Simulation summary

atomic O on the Si-terminated MnP-type RhSi(011) surface, axes b < a < c, 1.3 O atoms/nm², most stable site by BEEF-vdW on rescaled rev-vdW-DF2 geometries (remark: the same calculation in rev-vdW-DF2 missed its lab check on pure metals) => adsorption energy of O relative to H<sub>2</sub>O(g) − H<sub>2</sub>(g) (negative = exothermic) 0.15 eV
RuO<sub>4</sub>/Si(100)-(2×1)-H (one H bonded to each dimer atom), coverage 0.85 per nm², reacted: split into RuO2 (on Si) and 2 × O (on Si), 2 Ru-O bonds opened by rev-vdW-DF2//r2SCAN+rVV10 (remark: not checked against measurements; other products may be lower) => reactive adsorption energy relative to the gas-phase molecule (negative = exothermic) -6.11 eV
(101) face of Hf<sub>0.5</sub>Zr<sub>0.5</sub>O<sub>2</sub> in the monoclinic P21/c phase, bare, lowest termination found by r2SCAN+rVV10 (remark: not checked against measurements) => surface energy 2.01 J/m²
β-Si<sub>3</sub>N<sub>4</sub>(0001) slab capped with 6.0 NH<sub>2</sub>/nm² and 6.0 NH/nm², etch step (*N)2(*NH)GeF + H2O(g) → (*N)2GeF(OH)···*NH2 (H2O adding across the Ge-N back bond (to *NH); Ge in place of the reacting Si atom), periodic slab with a lateral area of 1.50 nm² by r2SCAN+rVV10 (remark: this method missed its lab check on barriers) => intrinsic activation barrier (referenced to the adsorbed reactants) 1.28 eV, transition state energy E<sub>TS</sub> referenced to the free reactants 0.79 eV, reverse activation barrier 0.68 eV